hexagonal LaPt4B in P6/mmm
functional: DFT (r2SCAN)
incompressibility: 192 GPa

distorted-rutile niobium dioxide in I4_1/a
functional: G0W0 from r²SCAN (with r²SCAN's spin-orbit coupling added)
computed minimum direct band gap (G0W0+SOC): 1.38 eV
computed energy difference between the lowest direct and fundamental quasiparticle gaps (G₀W₀ including spin–orbit coupling): 0.11 eV

orthorhombic ScSbS3 in Pnma
functional: HSE06 with spin-orbit coupling
offset of the lowest direct bandgap above the fundamental bandgap (HSE06 hybrid functional with spin–orbit interaction): 0.07 eV
HSE06 band gap reduction due to spin-orbit coupling: 0.04 eV

Ni7B3 in P63mc, (11-21) surface, no spin
functional: DFT (r2SCAN)
surface energy per unit area: 2.58 J/m^2

tetragonal MgPd6In in I4mm, (114) facet
functional: DFT (r2SCAN)
remark: on the first side of (114), next to Mg and Pd
E_ads(dissociated H2S, adjacent fragments, r2SCAN): -1.44 eV

tetragonal ordered Mg0.5Hg0.5Te in I-42d
functional: hybrid DFT (HSE06)
computed direct gap E_g^dir: 1.61 eV
computed band-gap energy (incl. SOC): 1.33 eV

stannite copper magnesium tin selenide
functional: DFT (r2SCAN)
average volume per atom: 24.0 A^3/atom

hexagonal LaRu3B2 in P6/mmm, (10-10) facet
functional: DFT (r2SCAN)
remark: on (10−10), O next to La, H to Ru
r²SCAN barrier height ΔE‡ for dissociating adsorbed H2O: 0.47 eV
transition-state (TS) energy for H2O splitting at the r2SCAN level: -0.5 eV